Calculated properties

Formula; Symmetry; System; Method; Remark; Result
PtRbCsC₂; P3m1; -; N12; -; volume 28 Å³/atom
IrAsTe; Pmn2₁; +1% biaxial strain in the (100) plane; r2SCAN; -; "energy relative to the unstrained cell 3.583 meV/atom; mean in-plane stress, positive in tension 2.735 GPa"
MgTi2Ir; Fm-3m; on the lattice of MgSc2Ir; optB88-vdW; -; "density of states within about 0.2 eV of the Fermi level 1.428 states/eV per atom; mean Fermi velocity 1.763 10⁵ m/s"
ordered CdSnAs₀.₅Sb₁.₅; C2; +3% uniaxial strain along [100], other dimensions held; r2SCAN; without LO-TO splitting; highest zone-center phonon frequency 194 cm-1
VNi₂AgS₄; P4̄2m; +2.4% uniaxial strain along [110], other dimensions held; r2SCAN; -; "mean distance to the nearest neighbour 2.258 Å; shortest distance from Ni to its first shell of neighbours 2.233 Å; longest distance from Ni to its first shell of neighbours 2.239 Å"
ordered Al₀.₂₅In₀.₇₅P₀.₇₅Sb₀.₂₅; Pm; -2.4% uniaxial strain along [100]; r2SCAN; -; lowest optical phonon at the zone centre (negative if imaginary) 49.11 cm⁻¹
AuTiHf; P4/nmm; -; PBEsol; -; bulk modulus 147 GPa
Al₃In₂PdY₃; P6̄2m; -; SCAN; -; density of states within about 0.2 eV of the Fermi level 0.288 states/eV per atom
Al₅Ti₃; P4/mmm; -; HSE06; -; calculated band gap 0.0 eV
HfZnGa2; P4/mmm; -; r2SCAN; -; "density of states within about 0.2 eV of the Fermi level 0.256 states/eV per atom; mean Fermi velocity 8.757 10⁵ m/s; Drude plasma energy (mean over directions) 6.321 eV; Drude plasma energy (in the basal plane) 6.225 eV; Drude plasma energy (along c) 6.507 eV; resistivity times mean free path, ρλ (mean over directions) 13.20 10⁻¹⁶ Ω m²"
VMn3; Pm-3m; -; RPA@PBEsol; doubtful: it includes the strain energy of another functional's geometry; formation energy 0.1 eV/atom
PtHfSe₃Te; P3m1; -; HSE06+D3(BJ); without LO-TO splitting; highest zone-center phonon frequency 230 cm-1